NiCu2In4 in R-3m, +3% biaxial strain in the (0001) plane, other dimensions held by AM05 -> electronic density of states near the Fermi level (within about 0.2 eV) 0.452 states/eV per atom, elastic strain energy 17.52 meV per atom, avg. in-plane stress (+ = tension) 4.519 GPa
orthorhombic CGe3PbSi3 in Pmm2, +3.6% biaxial strain in the (100) plane by DFT (LDA) -> average volume per atom 20.9 A^3/atom
GaAl4BAs6 in Cm by DFT-r2SCAN -> Al–neighbour distance averaged over the 4 closest atoms 2.440 Å
AlSb, -1% uniaxial strain along [111] by DFT-r2SCAN -> elastic strain energy 0.916 meV per atom, uniaxial tensile stress (negative in compression) -0.997 GPa
rhombohedral Cl6Na2SnZn in R3 by r²SCANh -> calculated lowest direct bandgap 4.146 eV
Cd2Zn4S5Se in R3m by DFT-HSE06 -> calculated electronic band gap 2.34 eV
cubic CZnZr3 in Pm-3m by DFT-HSE06 -> isotropic Poisson ratio (VRH) 0.205, longitudinal wave velocity of the polycrystalline aggregate 6.615 km/s, vt (polycrystal) 4.030 km/s, ΘD (elastic) 503.6 K
cubic GaNbRhRu in F-43m by PET-OMat-S (machine-learned potential) -> lowest optical-branch frequency at the BZ center (negative for an imaginary mode) 131.2 cm⁻¹